DFT results

According to r²SCAN+rVV10, Cs2Sn3Br8 (C2/m) has a computed SOC-corrected minimum direct gap of 2.59 eV.
At the r²SCAN+rVV10 level, triclinic KAgSn2Cl6 (P1) shows a computed SOC-corrected minimum direct gap of 3.18 eV.
At the r²SCAN level, TiIrZnGa (F-43m) shows a computed SOC-corrected minimum direct gap of 0.69 eV.
According to r²SCAN, orthorhombic Hf(O2)(SO4) (Pnma) has a computed SOC-corrected minimum direct gap of 3.56 eV.
At the r²SCAN+rVV10 level, orthorhombic KPbBr3 (Cmcm) shows a computed SOC-corrected minimum direct gap of 2.49 eV.
According to r²SCAN, rhombohedral RbTl(SeO4)2 (R-3) has a computed SOC-corrected minimum direct gap of 2.80 eV.
At the r²SCAN+rVV10 level, orthorhombic CaYCuTe3 (Cmcm) shows a computed SOC-corrected minimum direct gap of 0.86 eV.
According to r²SCAN+rVV10, orthorhombic ZrTeS4 (Pmn2_1) has a computed SOC-corrected minimum direct gap of 1.23 eV.
At the r²SCAN level, monoclinic FePTe (P2_1/c) shows a computed SOC-corrected minimum direct gap of 1.08 eV.
According to r²SCAN+rVV10, monoclinic CeSe2I2 (C2/m) has a computed SOC-corrected minimum direct gap of 0.64 eV.
According to r²SCAN, Sr3TeO6 (P-1) has a computed SOC-corrected minimum direct gap of 4.07 eV.
At the r²SCAN+rVV10 level, triclinic Hg3In4I4 (P-1) shows a computed SOC-corrected minimum direct gap of 1.00 eV.